DFT results

An O atom (bonded to 1 In and 2 Ga; to 1 In, 2 Ga and 1 Zn without the defect; 3.14 Å from the defect) at an O vacancy (charge 0; the missing O was bonded to 2 In and 2 Ga; nearest metals Ga at 1.8 Å, In at 1.9 Å, Ga at 2.4 Å, In at 2.6 Å and Ga at 3.4 Å) in InGaZnO4 in a low-density amorphous state at 5.53 g/cm³ was studied in DFT-r2SCAN (remark: not checked against measurements; a learned potential made the glass; with the core hole its sign may differ), where its initial-state oxygen 1s core-electron binding energy minus its mean value in the film without defects equals -0.61 eV and its initial-state ΔBE(O 1s) vs. the same atom without the defect equals -0.19 eV.

Within DFT-r2SCAN, an O atom (bonded to 1 Ga and 3 Zn; 3.38 Å from the defect) at interstitial H (charge +1; as a hydroxyl; nearest metals Ga at 2.5 Å, Ga at 2.6 Å, Ga at 2.6 Å, Zn at 2.7 Å and In at 2.8 Å) in amorphous In-Ga-Zn oxide (In:Ga:Zn = 2:3:1) (remark: not checked against measurements; a learned potential made the glass; without the cell's charged background, about 0.2 eV higher per unit of positive charge; with the core hole its sign may differ) is found to have an initial-state oxygen 1s core-electron binding energy minus its mean value in the film without defects of 0.50 eV and an initial-state ΔBE(O 1s) vs. the same atom without the defect of 0.07 eV.